According to r2SCAN+rVV10, the etch step H2O2(g) → H2O (near the surface, with no covalent bond to it) + O (on the site's own Si and its neighbour Si), with the surface's Si-Si (the named bond) parted (the first reaction of H2O2 near the Si-Si chain bond of (*Si)(*SiH)2Si(OH)) on H-Si(110) surface with each top Si atom singly terminated (1.25 nm² cell) (remark: a structure isn't fully relaxed) has a scissile O–O bond length in the transition-state geometry of 1.82 Å and a lower limit of the transition-state imaginary vibrational frequency of 417 cm⁻¹.